DFT results

compound & symmetry & case & theory & remark & result & lab value \\
\hline
bixbyite indium oxide & Ia-3, No. 206 & -1.2% (001) biaxial strain & r²SCAN & - & crystal density 7.125 g/cc; avg. NN distance r_NN 2.130 Å; distance from indium to the closest atom in its first coordination shell 2.124 Å; maximum first-shell In–neighbour separation r_max 2.225 Å; perpendicular strain ε_⊥ along the (001) normal 1.195 % & unstrained In2O3 (bcc, Ia-3): density 7.18 g/cm³ \\
MgBeSn2P2As2 & P1 & - & HISS+SOC & - & calculated E_g 1.87 eV & - \\
Ge5SSe3Te & R3m, No. 160 & -1% (0001) biaxial strain & r²SCAN & without LO-TO splitting & highest optical phonon frequency at Γ 262 cm-1 & - \\
cesium lithium cadmium selenide CsLiCdSe2 & I-4m2, No. 119 & - & SOGGA & - & maximum zone-centre phonon frequency ω_max of the modelled cell 340.1 cm-1 & - \\
Ge5C & Imm2, No. 44 & - & LDA & - & enthalpy of formation 0.32 eV per atom & - \\
intermetallic NiGaAl & F-43m, No. 216 & - & LDA & without LO-TO splitting & highest optical phonon frequency at Γ 297 cm-1 & - \\
FrAu3S2 & P-3m1 & - & SCAN+rVV10 & - & enthalpy of formation -0.59 eV per atom & - \\
intermetallic CaYRh2 & Fm-3m, No. 225 & keeping the CaYPt2 lattice & r²SCAN & - & λ 0.107; electron mean free path at 300 K 34.48 nm & - \\
intermetallic TaRh & Pnma, No. 62 & - & PET-OMat-S (machine-learned potential) & - & volume per atom 16.1 Å3/atom & - \\
scandium titanium sulfide ScTiS & P4/nmm, No. 129 & - & PBEsol+SOC & - & net magnetic moment μ 0.16 μB/atom & - \\
MgNbOsGa & F-43m & - & HSE06 & - & enthalpy of formation -0.34 eV per atom & - \\
Ga2SeTe2 & R-3m, No. 166 & keeping the Sb2SeTe2 lattice & rVV10 & - & avg. NN distance r_NN 2.875 Å; average distance from the Ga site to its 6 nearest neighbors 2.945 Å & - \\
intermetallic CrRu2In & R-3m, No. 166 & - & PBEsol+DMFT & not the ground state & largest screened d-shell local moment in the paramagnetic phase 1.962 Bohr magnetons; maximum instantaneous local moment of a d shell 2.663 Bohr magnetons; quasiparticle mass renormalization 2.839 & - \\
intermetallic MnAgZnIn & P4mm, No. 99 & uniaxial strain ε = -1.5% along [110] & GGA-PBEsol & doubtful: it relaxed to a cell whose proportions differ from the given one's by over 8%; without LO-TO splitting & highest optical phonon frequency at Γ 221 cm-1 & - \\
intermetallic Ta3Cr & P4/mmm, No. 123 & - & PBEsol+SOC & - & DOS within ~0.2 eV of E_F 1.328 states/eV per atom & - \\
ZrAuGa2 & P4/mmm & - & r²SCAN & - & resistivity ρ at 300 K 19.1 micro-ohm cm & - \\